With HISS, we obtain for a Na atom occupying a Hf lattice site in monoclinic hafnium oxide (net spin 2 μB at charge +1 and 1 μB at charge 0) (remark: the same atoms are lower as another defect; one vibration describes it poorly; from an extrapolated curve; such barriers missed their lab check, and real ones can be far lower) a Marcus electron-capture barrier, q = +1 of 2.34 eV.
With HISS, we obtain for a vacancy of Zr in HfZrO4 (Pc) (net spin 1 μB at charge -3 and 0 μB at charge -4, in a metastable form at charge -4) (remark: one charge is never the lowest (negative U); the host also self-traps holes; such barriers missed their lab check, and real ones can be far lower) a nonradiative hole capture barrier in the Marcus approximation, charge state -4 before capture of 0.07 eV.
With DD-r2SCAN, we obtain for the Ni interstitial in 4H-silicon carbide (net spin 2 μB at charge +2 and 1 μB at charge +1, in a metastable form at charge +1) (remark: other motions may carry the capture; such barriers missed their lab check, and real ones can be far lower) a Marcus electron-capture barrier, q = +2 of 2.15 eV.
Calculations on Se on a lattice site adjacent to Se on a lattice site in silicon (net spin 1 μB at charge +1 and 0 μB at charge 0) with r²SCAN (remark: depends on the cell's size; such barriers missed their lab check, and real ones can be far lower) yield a Marcus electron-capture barrier, q = +1 of 0.22 eV.
With HISS, we obtain for the C interstitial in monoclinic gallium oxide (net spin 0 μB at charge +4 and 1 μB at charge +3) (remark: one charge is never the lowest (negative U); the host also self-traps holes; from an extrapolated curve; such barriers missed their lab check, and real ones can be far lower) a nonradiative hole capture barrier in the Marcus approximation, charge state +3 before capture of 0.14 eV.
Calculations on a Ge atom occupying a Si lattice site adjacent to a N-site vacancy in β-silicon nitride (on the N site with 3 Si neighbours at a mean 1.73 Å, net spin 0 μB at charge +1 and 1 μB at charge 0, in a metastable form at charge +1) with DD-r2SCAN (remark: such barriers missed their lab check, and real ones can be far lower) yield a Marcus electron-capture barrier, q = +1 of 1.67 eV, a classical hole capture barrier at charge 0 from the configuration coordinate diagram of 1.59 eV and a nonradiative hole capture barrier in the Marcus approximation, charge state 0 before capture of 0.91 eV.
Calculations on an O-site vacancy adjacent to a Si-site vacancy in α-quartz silica (No. 154) (net spin 0 μB at charge +2 and 1 μB at charge +1, in a metastable form at charge +1) with DD-r2SCAN (remark: one charge is never the lowest (negative U); such barriers missed their lab check, and real ones can be far lower) yield a Marcus electron-capture barrier, q = +2 of 0.84 eV, a classical hole capture barrier at charge +1 from the configuration coordinate diagram of 1.76 eV and a nonradiative hole capture barrier in the Marcus approximation, charge state +1 before capture of 0.59 eV.